Within r2SCAN, a crystalline Nb3HfN4 gate on a-HfO2, with 7 interfacial O atoms per nm² (remark: a learned potential made the glass; this method failed its lab check) is found to have an effective work function of the metal on the dielectric of 5.250 eV.

Within r2SCAN, a V3Ir gate on a-HfO2 (remark: a learned potential made the glass; this method failed a lab check: effective work function on HfO₂) is found to have an effective work function of the metal on the dielectric of 3.942 eV.